DFT results

Compound, Symmetry, Functional, Mean atomic volume [A^3/atom]
ordered PbZr0.5Ti0.5O3, No. 160, DFT-PBE, 13.9